Relaxed structures from a DFT study of interstitial O near the interface of amorphous Al2O3 on amorphous InGaZnO4

They can include metastable forms and reference structures, such as a clean host or a free molecule. Learned potentials proposed many of the starting structures, and made any amorphous part.

A periodic cell (Al52Ga20In20O159Zn20), relaxed in r2SCAN:
271
Lattice="11 0 0 0 11 0 0 0 25.6374" pbc="T T T"
O 7.58 9.509 0.181
O 0.337 9.926 0.229
Ga 8.293 3.724 0.301
In 2.565 3.94 0.498
Zn 6.928 0.25 0.707
Zn 3.55 0.524 0.692
O 5.749 7.184 0.684
In 3.607 7.52 1.044
In 9.441 9.164 0.952
Ga 5.684 5.285 1.091
O 8.966 5.313 1.054
In 10.964 6.174 1.127
O 1.461 7.696 1.089
O 5.862 3.224 1.194
O 3.839 5.389 1.281
O 9.062 2.674 1.638
O 3.305 9.815 1.611
O 0.381 0.978 1.749
O 3.088 2.197 1.652
Zn 10.966 2.901 1.652
Zn 1.43 9.528 1.901
O 0.918 4.484 2.171
O 5.778 0.273 2.347
O 9.86 7.644 2.273
O 8.769 10.609 2.471
Ga 5.773 2.1 2.59
O 6.35 5.539 2.922
Zn 8.432 5.649 2.872
Ga 10.363 0.277 3.097
O 4.231 7.689 3.08
Ga 2.821 2.004 3.444
Zn 8.826 2.806 3.543
O 0.341 9.697 3.534
In 4.241 9.877 3.498
O 7.129 2.033 3.849
O 0.934 6.709 3.777
O 4.575 2.67 3.911
Ga 1.302 4.875 3.97
Ga 10.514 7.933 4.005
Zn 4.967 4.667 4.061
O 8.502 7.253 4.105
O 2.872 0.349 4.19
Zn 2.769 7.142 4.237
In 5.982 7.299 4.242
In 7.383 10.864 4.163
O 9.297 4.496 4.292
O 1.613 3.005 4.356
O 6.013 9.342 4.428
O 10.095 1.438 4.511
O 3.17 5.204 4.571
Zn 1.548 10.135 5.035
O 2.95 8.825 5.144
O 7.786 6.901 5.388
Ga 5.697 2.375 5.521
O 6.195 4.174 5.585
O 8.74 10.051 5.583
Zn 0.106 2.927 5.652
O 10.662 8.147 5.841
O 0.814 4.878 5.905
O 6.547 0.834 5.959
In 8.38 4.811 6.096
O 5.061 6.801 6.115
In 2.758 4.034 6.375
In 9.748 0.57 6.53
O 4.096 2.305 6.582
Zn 0.309 6.523 6.73
O 0.818 10.753 6.743
In 8.769 8.298 6.847
In 3.88 8.265 6.94
O 9.609 2.704 6.979
Zn 2.701 0.901 7.077
O 1.435 2.515 7.179
O 4.135 10.372 7.324
Zn 5.642 5.377 7.376
O 9.456 6.235 7.457
O 1.758 7.658 7.62
In 6.332 10.816 7.718
O 7.398 4.434 7.89
O 7.04 8.826 7.904
Ga 0.807 9.265 7.87
O 3.972 4.497 8.017
O 8.43 0.421 8.209
Ga 4.365 2.703 8.539
O 6.036 1.87 8.643
In 8.05 2.547 8.574
O 10.107 8.999 8.616
In 0.235 3.074 8.813
O 3.281 1.166 9.095
Zn 8.544 5.508 9.091
O 4.169 8.314 9.062
Ga 3.833 10.207 9.224
O 5.893 6.114 9.276
O 1.915 9.754 9.343
O 10.904 1.122 9.498
Zn 2.244 7.585 9.588
O 9.44 3.793 9.677
In 6.263 8.137 9.712
O 5.63 10.407 9.867
O 1.69 3.899 10.018
Zn 1.604 0.525 10.075
In 9.325 10.984 10.102
Ga 9.983 7.895 10.164
Ga 4.679 5.268 10.344
O 8.312 7.065 10.258
O 4.524 3.399 10.376
O 0.483 6.92 10.402
Zn 6.033 1.307 10.565
O 7.998 1.547 10.627
O 3.186 6.386 10.775
Ga 2.87 2.99 11.197
O 9.753 9.37 11.314
In 1.208 5.32 11.616
O 2.154 1.38 11.672
In 9.181 2.865 11.75
O 3.383 9.34 11.811
O 5.427 5.913 12.022
Zn 7.517 6.287 11.994
Ga 4.212 7.49 11.979
O 5.893 8.466 11.967
O 5.175 1.227 12.259
O 10.962 3.667 12.275
Zn 5.003 10.321 12.35
O 8.114 4.545 12.405
O 2.837 4.209 12.547
O 10.101 1.034 12.707
Ga 0.923 1.252 13.016
Ga 9.802 8.943 13.123
O 8.306 7.758 13.227
Ga 2.291 9.114 13.309
Zn 4.351 4.877 13.437
O 0.547 8.275 13.414
O 3.248 7.347 13.509
O 0.592 5.613 13.649
Ga 5.928 2.028 13.69
O 7.787 2.178 13.751
Ga 6.694 8.445 13.775
O 1.532 10.747 13.891
O 5.877 3.833 14.026
Al 0.074 3.991 14.07
Al 7.749 4.059 14.061
O 6.258 10.2 14.051
O 0.969 2.48 14.335
O 9.505 9.942 14.615
Al 0.657 6.989 14.652
In 9.317 1.07 14.774
O 9.438 3.792 14.837
O 7.475 5.585 15.032
O 3.133 9.242 15.09
O 5.742 7.611 15.218
O 4.134 5.701 15.339
Al 3.655 7.515 15.321
O 5.326 1.45 15.38
O 10.22 7.246 15.622
Al 1.963 10.447 15.629
O 1.986 6.785 15.749
Al 6.194 10.93 15.662
O 3.082 3.404 15.817
Al 5.835 5.694 15.822
Al 8.653 6.498 16.044
Al 1.42 2.517 16.074
O 0.677 4.264 16.056
Al 2.462 5.053 16.074
Al 9.846 8.984 16.095
O 7.834 0.315 16.213
O 2.266 0.999 16.303
Al 4.605 2.765 16.409
O 8.193 8.251 16.354
O 0.497 9.668 16.363
O 10.54 1.87 16.473
Al 9.823 3.572 16.659
O 5.752 4.107 16.774
O 5.544 9.752 16.789
Al 6.523 8.221 16.931
O 8.08 2.81 17.232
O 8.936 5.147 17.185
O 3.973 7.669 17.287
O 6.659 6.394 17.363
Al 7.288 4.324 17.62
O 2.751 10.171 17.703
Al 7.904 1.153 17.767
O 2.531 5.211 17.847
Al 4.207 9.315 17.846
O 4.304 1.946 17.929
O 1.551 2.587 18.049
Al 2.648 1.059 18.142
Al 1.011 9.591 18.074
Al 2.744 6.877 18.325
O 10.329 3.518 18.485
O 10.191 9.1 18.524
O 6.491 0.538 18.64
Al 10.892 1.793 18.624
Al 1.167 4.307 18.639
O 1.386 7.955 18.56
O 9.329 0.816 18.747
O 6.756 8.504 18.71
O 0.88 0.213 18.818
O 0.131 5.753 18.877
Al 7.218 6.79 19.142
Al 9.47 5.05 19.203
O 7.481 4.745 19.328
O 8.956 6.839 19.322
Al 10.707 7.443 19.263
Al 5.127 1.522 19.471
O 4.568 9.352 19.628
Al 9.491 10.304 19.643
Al 6.395 9.976 19.787
O 3.346 0.898 19.89
O 3.475 6.74 19.934
O 1.887 4.25 20.343
O 5.965 6.393 20.345
O 0.457 1.928 20.43
O 5.999 2.809 20.453
O 8.007 10.182 20.505
Al 0.991 0.213 20.705
Al 4.862 7.77 20.726
Al 6.168 4.629 20.788
O 2.081 9.768 20.835
O 5.58 0.359 20.876
O 9.789 4.702 20.927
Al 3.771 10.477 20.946
O 0.117 7.482 20.993
Al 2.965 5.48 21.053
O 10.463 10.376 21.069
Al 1.308 2.999 21.473
O 6.217 8.783 21.454
O 4.393 4.584 21.638
Al 6.608 1.666 21.818
Al 0.072 5.78 21.799
Al 1.679 8.184 21.759
O 3.635 8.25 21.987
O 1.839 6.288 22.148
Al 7.604 9.623 22.133
O 8.278 2.34 22.244
O 7.204 4.856 22.299
Al 8.892 4.196 22.383
O 1.014 0.497 22.519
O 2.711 2.467 22.489
O 0.445 3.972 22.635
O 3.884 10.934 22.76
Al 4.156 3.38 22.921
Al 10.63 10.254 22.86
O 7.002 0.112 23.006
O 9.078 9.081 22.973
O 5.622 2.404 23.129
O 9.787 5.928 23.066
O 0.809 8.893 23.248
Al 2.487 0.867 23.299
O 5.055 6.449 23.612
Al 4.18 7.921 23.61
Al 6.602 5.753 23.715
Al 9.302 7.46 23.734
Al 5.366 10.835 23.75
Al 8.709 1.712 23.866
O 10.012 0.526 24.189
O 9.321 3.535 24.202
O 7.61 7.157 24.199
O 5.391 9.124 24.245
Al 0.105 3.933 24.331
O 4.062 3.473 24.689
O 2.869 8.077 24.732
O 2.171 0.57 24.962
Al 5.717 2.651 25.027
Al 1.088 8.409 24.983
O 6.685 4.592 25.096
O 10.331 7.682 25.149
O 5.203 0.815 25.236
O 7.512 1.953 25.183
O 1.005 5.15 25.199
Al 6.583 8.215 25.201
O 0.585 2.585 25.36
Al 0.473 0.753 25.52

A periodic cell (Al52Ga20In20O159Zn20), relaxed in r2SCAN:
271
Lattice="11 0 0 0 11 0 0 0 25.6374" pbc="T T T"
O 7.54 9.551 0.132
O 0.398 9.939 0.218
Ga 8.32 3.754 0.318
In 2.599 3.951 0.49
Zn 6.897 0.281 0.701
Zn 3.57 0.513 0.713
O 5.755 7.193 0.677
In 9.439 9.339 0.783
Ga 5.713 5.299 1.098
O 8.979 5.347 1.106
In 10.969 6.147 1.074
In 3.624 7.519 1.08
O 1.453 7.679 1.089
O 5.854 3.225 1.185
O 3.862 5.392 1.301
O 3.084 2.207 1.641
O 9.096 2.702 1.641
O 3.313 9.781 1.612
Zn 0.003 2.904 1.675
O 0.395 0.97 1.753
Zn 1.437 9.501 1.919
O 9.913 7.779 2.102
O 0.92 4.521 2.174
O 5.754 0.281 2.33
O 8.782 10.633 2.417
Ga 5.767 2.109 2.587
O 6.389 5.535 2.91
Zn 8.411 5.599 2.965
Ga 10.362 0.275 3.095
O 4.307 7.672 3.118
O 9.123 7.515 3.338
Ga 2.821 2.043 3.437
In 4.272 9.859 3.495
Zn 8.837 2.805 3.552
O 0.381 9.716 3.577
O 7.138 2.03 3.821
O 0.989 6.769 3.782
O 4.574 2.687 3.905
Zn 4.975 4.691 4.033
Ga 1.295 4.901 3.977
O 2.914 0.368 4.125
Ga 10.728 8.032 4.22
In 7.399 10.881 4.154
O 1.566 3.006 4.327
O 9.308 4.483 4.332
Zn 2.867 7.121 4.301
In 6.053 7.31 4.359
O 10.079 1.428 4.502
O 6.034 9.373 4.451
O 3.162 5.175 4.552
O 2.939 8.847 5.148
Zn 1.638 10.261 5.06
O 7.789 6.861 5.365
Ga 5.672 2.382 5.53
O 8.779 10.01 5.515
O 6.152 4.182 5.576
Zn 0.081 2.956 5.664
O 0.818 4.901 5.897
O 6.555 0.854 5.952
O 10.714 8.184 6.036
In 8.28 4.93 6.071
O 4.945 6.788 6.123
In 2.759 4.041 6.383
In 9.74 0.538 6.514
O 4.083 2.3 6.59
O 0.814 10.763 6.746
In 8.658 8.225 6.767
Zn 0.293 6.46 6.871
O 9.655 2.641 7.019
In 3.832 8.277 6.979
Zn 2.666 0.919 7.148
O 1.438 2.535 7.177
O 4.109 10.383 7.341
Zn 5.613 5.395 7.384
O 9.443 6.233 7.503
O 1.761 7.617 7.658
In 6.293 10.823 7.707
Ga 0.737 9.206 7.8
O 7.374 4.418 7.878
O 6.993 8.831 7.886
O 3.959 4.493 8.03
O 8.394 0.404 8.162
In 8.046 2.534 8.546
O 6.026 1.864 8.644
Ga 4.362 2.704 8.553
O 10.061 9.021 8.639
In 0.212 3.046 8.815
O 3.265 1.17 9.126
Zn 8.502 5.485 9.107
O 4.157 8.324 9.093
Ga 3.812 10.209 9.249
O 5.875 6.116 9.274
O 1.88 9.739 9.299
O 10.885 1.111 9.53
Zn 2.212 7.629 9.632
O 9.413 3.779 9.678
In 6.253 8.141 9.713
O 5.619 10.408 9.875
O 1.674 3.882 10.01
In 9.307 10.916 10.017
Zn 1.571 0.474 10.098
Ga 9.953 7.884 10.161
Ga 4.656 5.269 10.34
O 8.279 7.059 10.263
O 4.516 3.401 10.38
O 0.454 6.909 10.401
Zn 6.052 1.292 10.569
O 8.012 1.501 10.604
O 3.164 6.388 10.78
Ga 2.857 2.97 11.185
O 9.735 9.361 11.316
In 1.198 5.306 11.602
O 2.137 1.364 11.672
In 9.174 2.829 11.739
O 3.365 9.345 11.8
O 5.413 5.911 12.018
Zn 7.505 6.269 11.998
Ga 4.202 7.488 11.976
O 5.878 8.468 11.972
O 5.171 1.227 12.255
O 10.945 3.664 12.266
Zn 4.998 10.321 12.34
O 8.107 4.524 12.398
O 2.83 4.196 12.533
O 10.101 1.044 12.752
Ga 0.922 1.254 13.031
Ga 9.793 8.937 13.117
O 8.298 7.746 13.23
Ga 2.287 9.12 13.312
Zn 4.341 4.864 13.429
O 0.545 8.275 13.41
O 3.244 7.358 13.511
O 0.605 5.603 13.647
Ga 5.92 2.027 13.689
O 7.777 2.172 13.757
Ga 6.689 8.444 13.77
O 1.531 10.748 13.903
O 5.87 3.833 14.029
Al 0.067 3.986 14.053
Al 7.749 4.049 14.058
O 6.255 10.199 14.051
O 0.988 2.497 14.336
Al 0.665 6.984 14.642
O 9.499 9.934 14.61
In 9.313 1.067 14.781
O 9.441 3.79 14.837
O 7.477 5.577 15.033
O 3.137 9.245 15.095
O 5.746 7.609 15.22
O 4.134 5.702 15.333
Al 3.656 7.517 15.321
O 5.324 1.448 15.383
O 10.225 7.239 15.61
Al 1.965 10.446 15.637
Al 6.196 10.93 15.66
O 3.086 3.407 15.823
Al 5.836 5.692 15.817
O 1.986 6.788 15.751
Al 8.66 6.493 16.035
Al 1.425 2.522 16.076
O 0.678 4.266 16.079
Al 2.463 5.056 16.075
Al 9.851 8.976 16.077
O 7.836 0.314 16.216
O 2.269 1.001 16.307
Al 4.61 2.767 16.409
O 8.203 8.243 16.36
O 0.496 9.667 16.369
O 10.548 1.871 16.479
Al 9.835 3.577 16.659
O 5.755 4.107 16.775
O 5.552 9.753 16.791
Al 6.529 8.219 16.929
O 8.086 2.813 17.233
O 8.944 5.151 17.186
O 3.978 7.672 17.286
O 6.66 6.391 17.364
Al 7.294 4.33 17.615
O 2.754 10.173 17.708
Al 7.911 1.157 17.768
O 2.539 5.215 17.848
Al 4.212 9.317 17.844
O 4.313 1.948 17.932
Al 2.655 1.063 18.142
O 1.558 2.587 18.054
Al 1.012 9.591 18.078
Al 2.75 6.881 18.322
O 10.335 3.521 18.489
O 10.202 9.102 18.546
O 6.5 0.54 18.642
Al 10.899 1.795 18.62
Al 1.171 4.311 18.63
O 1.395 7.957 18.568
O 6.763 8.505 18.711
O 0.884 0.214 18.823
O 9.335 0.821 18.751
O 0.138 5.757 18.886
Al 7.225 6.792 19.14
Al 9.476 5.053 19.201
O 7.489 4.746 19.326
O 8.962 6.841 19.328
Al 10.712 7.447 19.27
Al 5.139 1.527 19.471
O 4.576 9.356 19.629
Al 9.502 10.312 19.65
Al 6.404 9.98 19.784
O 3.352 0.906 19.892
O 3.487 6.744 19.93
O 1.896 4.251 20.337
O 0.464 1.928 20.432
O 5.979 6.397 20.351
O 6.018 2.81 20.457
O 8.015 10.186 20.507
Al 1 0.218 20.707
Al 4.872 7.772 20.726
Al 6.186 4.633 20.785
O 2.092 9.774 20.843
O 5.589 0.363 20.877
O 9.794 4.708 20.928
Al 3.782 10.486 20.94
Al 2.976 5.48 21.043
O 0.123 7.487 21.002
O 10.472 10.384 21.078
Al 1.323 3.001 21.465
O 6.224 8.787 21.458
O 4.407 4.588 21.628
Al 6.623 1.666 21.821
Al 0.081 5.781 21.792
Al 1.693 8.182 21.754
O 3.639 8.235 21.991
O 1.847 6.281 22.142
Al 7.612 9.628 22.133
O 8.299 2.337 22.261
O 7.223 4.853 22.303
Al 8.91 4.19 22.384
O 1.02 0.507 22.532
O 2.725 2.475 22.488
O 0.443 3.959 22.627
O 3.892 10.937 22.751
Al 4.173 3.388 22.912
Al 10.65 10.256 22.861
O 7.008 0.113 23.008
O 9.091 9.092 22.979
O 5.639 2.415 23.128
O 9.807 5.926 23.073
O 0.832 8.896 23.248
Al 2.505 0.874 23.296
O 5.076 6.441 23.616
Al 4.183 7.903 23.612
Al 6.625 5.753 23.716
Al 9.316 7.463 23.721
Al 5.369 10.83 23.743
Al 8.722 1.717 23.888
O 10.018 0.514 24.227
O 9.34 3.538 24.221
O 7.625 7.168 24.193
O 5.38 9.12 24.234
Al 0.127 3.921 24.323
O 4.085 3.497 24.679
O 2.884 8.05 24.749
O 2.209 0.588 24.963
Al 5.727 2.655 25.025
Al 1.117 8.402 24.977
O 6.724 4.61 25.112
O 10.343 7.712 25.137
O 5.199 0.822 25.222
O 7.519 1.961 25.195
O 1.035 5.147 25.173
Al 6.576 8.216 25.184
O 0.611 2.593 25.371
Al 0.52 0.772 25.526

A periodic cell (Al52Ga20In20O159Zn20), relaxed in r2SCAN:
271
Lattice="11 0 0 0 11 0 0 0 25.6374" pbc="T T T"
Ga 8.242 3.685 0.293
O 7.571 9.472 0.252
O 0.267 9.899 0.275
In 2.534 3.92 0.482
Zn 6.831 0.216 0.61
Zn 3.569 0.5 0.691
O 5.699 7.166 0.665
O 8.934 5.273 1.02
Ga 5.646 5.254 1.056
In 10.919 6.136 1.145
In 3.561 7.498 1.05
O 1.397 7.67 1.118
In 9.402 9.072 1.115
O 5.865 3.191 1.163
O 3.8 5.37 1.27
O 3.059 2.192 1.617
O 9.032 2.623 1.604
O 3.294 9.757 1.572
Zn 10.936 2.883 1.66
O 0.389 0.964 1.767
Zn 1.435 9.534 1.895
O 5.579 0.292 2.14
O 0.881 4.475 2.203
O 9.744 7.474 2.454
Ga 5.793 2.051 2.554
O 8.846 10.499 2.652
O 6.323 5.486 2.846
Zn 8.443 5.63 2.849
O 4.229 7.701 3.075
Ga 10.435 0.273 3.165
Ga 2.858 1.989 3.411
In 4.344 9.904 3.415
Zn 8.817 2.712 3.519
O 0.397 9.659 3.562
O 7.125 1.88 3.829
O 4.612 2.649 3.882
O 0.964 6.722 3.877
Zn 4.98 4.64 4.024
Ga 1.313 4.869 3.982
O 2.924 0.317 4.117
Ga 10.581 7.966 4.12
O 9.348 4.406 4.226
In 5.982 7.306 4.16
Zn 2.803 7.17 4.303
O 6.156 9.365 4.295
O 1.704 3.003 4.373
In 7.624 10.82 4.434
O 10.118 1.467 4.508
O 3.203 5.228 4.586
O 7.962 6.65 4.589
O 8.715 7.865 4.87
Zn 1.66 10.103 5.027
O 3.106 8.833 5.202
Ga 5.751 2.321 5.484
O 6.249 4.13 5.522
Zn 0.107 2.833 5.599
O 0.796 4.815 5.894
O 8.998 10.232 5.911
In 8.384 4.817 5.981
O 0.02 8.284 6
O 6.639 0.84 6.062
O 5.288 6.828 6.112
In 2.774 3.968 6.318
O 4.139 2.256 6.54
Zn 0.4 6.485 6.685
O 1.069 10.744 6.784
In 4.054 8.238 6.978
In 8.924 8.386 6.963
In 10.042 0.56 7.075
Zn 2.793 0.843 7.069
O 9.689 2.675 7.089
O 1.465 2.491 7.165
O 9.427 6.279 7.282
Zn 5.693 5.338 7.356
O 4.295 10.339 7.387
O 1.967 7.489 7.636
Ga 0.951 9.084 7.687
O 7.465 4.451 7.811
In 6.426 10.839 7.846
O 4.008 4.477 7.949
O 7.098 8.819 7.919
O 8.432 0.415 8.508
Ga 4.373 2.697 8.489
O 6.053 1.916 8.649
In 8.061 2.59 8.593
O 10.287 8.934 8.581
In 0.267 3.141 8.764
Zn 8.565 5.583 8.995
O 3.315 1.166 9.07
O 4.294 8.28 9.115
O 10.889 1.078 9.268
O 5.975 6.053 9.291
O 2.003 9.688 9.271
Ga 3.894 10.168 9.261
Zn 2.3 7.57 9.601
O 9.485 3.899 9.657
In 6.354 8.1 9.72
Zn 1.598 0.484 9.902
O 1.689 3.938 10.012
O 5.639 10.46 9.996
O 8.387 7.097 10.235
Ga 10.062 7.969 10.173
O 4.523 3.388 10.359
Ga 4.728 5.254 10.356
In 9.363 0.245 10.482
O 0.531 6.95 10.451
Zn 5.969 1.47 10.589
O 7.921 1.802 10.704
O 3.224 6.354 10.785
Ga 2.855 2.979 11.155
O 9.761 9.399 11.343
O 2.067 1.374 11.536
In 1.251 5.345 11.643
In 9.184 3.095 11.705
O 3.425 9.316 11.789
O 5.441 5.894 12.039
Zn 7.528 6.374 11.995
Ga 4.242 7.479 11.98
O 5.947 8.424 11.979
Zn 5.088 10.32 12.215
O 5.146 1.245 12.289
O 0.005 3.675 12.302
O 10.081 1.032 12.447
O 8.123 4.661 12.478
O 2.831 4.148 12.56
Ga 0.889 1.25 12.917
Ga 9.817 8.948 13.146
O 8.322 7.783 13.269
Ga 2.309 9.113 13.271
Zn 4.352 4.846 13.43
O 0.555 8.283 13.428
O 3.247 7.343 13.497
Ga 5.947 2.012 13.706
O 0.589 5.622 13.667
O 7.812 2.194 13.773
Ga 6.699 8.462 13.807
O 1.521 10.757 13.812
O 5.883 3.819 14.032
O 6.28 10.22 14.047
Al 0.066 3.999 14.105
Al 7.733 4.083 14.094
O 0.793 2.369 14.34
O 9.529 9.999 14.617
Al 0.644 7.004 14.669
In 9.313 1.106 14.796
O 9.418 3.818 14.861
O 7.448 5.603 15.059
O 3.102 9.249 15.07
O 5.716 7.619 15.223
O 4.116 5.696 15.326
Al 3.636 7.521 15.312
O 5.329 1.453 15.395
O 10.207 7.277 15.64
Al 1.923 10.462 15.559
Al 6.19 10.931 15.667
O 3.053 3.385 15.776
Al 5.808 5.713 15.834
O 1.976 6.785 15.755
O 0.675 4.249 16.003
Al 8.639 6.519 16.049
Al 1.382 2.5 16.064
Al 2.452 5.045 16.057
Al 9.826 9.02 16.129
O 7.829 0.321 16.226
O 2.234 0.989 16.284
O 8.162 8.273 16.333
O 0.493 9.69 16.34
Al 4.583 2.769 16.398
O 10.5 1.879 16.509
Al 9.777 3.579 16.681
O 5.718 4.12 16.779
O 5.522 9.756 16.784
Al 6.5 8.228 16.936
O 8.046 2.829 17.241
O 8.916 5.165 17.193
O 3.95 7.674 17.28
O 6.634 6.403 17.374
Al 7.255 4.351 17.626
O 2.742 10.187 17.722
Al 7.874 1.168 17.777
O 2.506 5.203 17.832
Al 4.187 9.318 17.846
O 4.271 1.956 17.917
O 1.525 2.588 18.033
Al 1.009 9.607 18.049
Al 2.625 1.059 18.131
Al 2.712 6.877 18.308
O 10.31 3.53 18.489
O 1.358 7.965 18.534
O 10.155 9.112 18.465
O 6.457 0.543 18.632
Al 10.864 1.796 18.625
Al 1.147 4.307 18.646
O 6.732 8.514 18.71
O 0.845 0.214 18.812
O 9.296 0.83 18.759
O 0.113 5.761 18.865
Al 9.449 5.067 19.205
Al 7.194 6.802 19.154
Al 10.691 7.453 19.246
O 7.462 4.766 19.331
O 8.936 6.859 19.317
Al 5.096 1.532 19.46
O 4.54 9.352 19.629
Al 9.465 10.301 19.626
Al 6.363 9.982 19.789
O 3.317 0.91 19.879
O 3.435 6.744 19.924
O 1.859 4.244 20.342
O 5.931 6.401 20.344
O 0.429 1.925 20.427
O 5.979 2.819 20.426
O 7.982 10.17 20.491
Al 0.956 0.206 20.702
Al 4.823 7.772 20.735
Al 6.137 4.635 20.785
O 2.051 9.763 20.828
O 5.551 0.369 20.865
O 9.765 4.719 20.928
Al 3.732 10.488 20.926
Al 2.93 5.484 21.048
O 0.099 7.49 20.977
O 10.434 10.357 21.057
Al 1.275 2.996 21.478
O 6.181 8.79 21.453
O 4.358 4.581 21.618
Al 6.586 1.674 21.799
Al 0.037 5.795 21.807
Al 1.649 8.183 21.767
O 3.595 8.234 21.999
O 1.803 6.283 22.148
Al 7.584 9.614 22.122
O 8.258 2.334 22.222
O 7.182 4.861 22.287
Al 8.867 4.193 22.38
O 0.984 0.48 22.512
O 2.675 2.456 22.492
O 0.407 3.967 22.638
O 3.838 10.922 22.731
Al 4.121 3.38 22.904
Al 10.595 10.244 22.86
O 6.974 0.102 22.984
O 9.046 9.071 22.974
O 5.601 2.43 23.091
O 9.763 5.945 23.075
Al 2.45 0.852 23.309
O 0.757 8.871 23.267
O 5.014 6.433 23.59
Al 4.135 7.902 23.626
Al 6.568 5.752 23.703
Al 5.328 10.807 23.694
Al 8.692 1.701 23.845
Al 9.264 7.463 23.766
O 9.989 0.514 24.175
O 9.287 3.521 24.186
O 7.567 7.157 24.2
O 5.359 9.113 24.247
Al 0.068 3.909 24.335
O 4.034 3.473 24.67
O 2.811 8.045 24.741
O 2.137 0.527 24.969
Al 5.688 2.643 24.988
Al 1.029 8.395 25.013
O 5.153 0.818 25.14
O 7.477 1.929 25.144
O 6.648 4.576 25.067
O 0.964 5.125 25.211
O 10.262 7.668 25.213
Al 6.554 8.212 25.216
O 0.55 2.559 25.363
Al 0.441 0.724 25.538
